crystal & space group & functional & remark & result \\
\hline
Fe(110) on SnO2-ended BaSnO3(001) (cubic perovskite structure) & - & r²SCAN+rVV10 & - & interfacial distance 1.82 Å \\
Fm-3m Ag(111) on Aea2 Si2CN4(100) & - & r²SCAN+rVV10 with HSE06 band edges & this method failed a lab check: a barrier's change between two metals on one substrate & n-SBH 3.54 eV; p-SBH 2.23 eV \\
cubic KCl(100)/cubic SnTe(100) junction, fit 2 & - & r²SCAN+rVV10 & - & work of separation 0.236 J m-2; shortest nearest-neighbour distance across the interface 3.18 Å; interfacial dipole shift -0.531 eV \\
tetragonal NiTa$_{4}$P & P4/mcc, No. 124 & r²SCAN & - & formation energy from the elements -0.50 eV atom⁻¹ \\
Fm-3m KCl(110) on Pn-3m Cu2O(110) & - & r²SCAN+rVV10 & - & shortest nearest-neighbour distance across the interface 2.15 Å; interfacial dipole shift -1.67 eV \\
In$_{0.8125}$Ga$_{0.1875}$As$_{0.5625}$P$_{0.4375}$/In$_{x}$Ga$_{1-x}$P (x = 0.9375) heterostructure, (001) orientation, at the in-plane lattice constant of InP & - & HSE06 with spin–orbit coupling & - & CBO (In$_{0.9375}$Ga$_{0.0625}$P − In$_{0.8125}$Ga$_{0.1875}$As$_{0.5625}$P$_{0.4375}$) 0.208 eV; VBO (In$_{0.8125}$Ga$_{0.1875}$As$_{0.5625}$P$_{0.4375}$ − In$_{0.9375}$Ga$_{0.0625}$P) 0.277 eV; theoretical E$_{g}$(In$_{0.8125}$Ga$_{0.1875}$As$_{0.5625}$P$_{0.4375}$) 0.880 eV; theoretical E$_{g}$(In$_{0.9375}$Ga$_{0.0625}$P) 1.36 eV \\
cubic Ir(110)/cubic ZnS(110) junction & - & r²SCAN+rVV10 & this method failed a lab check: work of separation & work of separation 2.63 J m-2 \\
Pt/BP(001) interface & - & r²SCAN & - & interface energy E$_{int}$ -0.637 J m-2 \\
TiO$_{2}$(110) (P4$_{2}$/mnm)/tetragonal Ba$_{2}$ZrO$_{4}$(110) junction, fit 2 & - & r²SCAN+rVV10 & - & work of separation 1.60 J m-2; shortest nearest-neighbour distance across the interface 1.80 Å; interfacial dipole shift 1.67 eV \\
orthorhombic Cr$_{3}$C(010) on a cubic Ge(111) substrate & - & r²SCAN+rVV10 with HSE06 band edges & this method failed a lab check: a barrier's change between two metals on one substrate & n-SBH 0.587 eV; p-SBH 0.0835 eV \\
cubic LiBr(100)/cubic CaS(100) junction & - & r²SCAN+rVV10 & - & work of separation 0.814 J m-2; shortest nearest-neighbour distance across the interface 2.58 Å; interfacial dipole shift 0.567 eV \\
hexagonal PbI$_{2}$(0001) [4H polytype]/trigonal BaMg$_{2}$Sb$_{2}$(0001) junction & - & r²SCAN+rVV10 & - & work of separation 0.296 J m-2; shortest nearest-neighbour distance across the interface 3.07 Å; interfacial dipole shift -0.206 eV \\
GaN–Al$_{0.5}$Hf$_{0.5}$O$_{1.07}$N$_{0.46}$ interface & - & r²SCAN with hybrid band edges & a learned potential made the glass; this method failed a lab check: barrier for electrons & conduction band offset (Al$_{0.5}$Hf$_{0.5}$O$_{1.07}$N$_{0.46}$ minus GaN) 1.47 eV \\
GaN/In0.125Ga0.875N on GaN(10−10) & - & HSE06 with spin–orbit coupling & this method failed a lab check: barrier for holes & VBO (GaN − In$_{0.125}$Ga$_{0.875}$N) -0.146 eV \\
tetragonal MoSi$_{2}$(001) on a cubic BeTe(100) substrate, fit 2 & - & r²SCAN+rVV10 with HSE06 band edges & this method failed a lab check: a barrier's change between two metals on one substrate & n-SBH 1.59 eV; p-SBH 0.791 eV \\
Cu(111)/Nb$_{2}$C(0001) (anti-CdI2 type) & - & r²SCAN+rVV10 & - & work of separation 4.26 J m-2; effective work of adhesion min(W$_{sep}$, 2γ_metal) 3.71 J m-2; angle of contact 0 degrees; interfacial distance 2.19 Å \\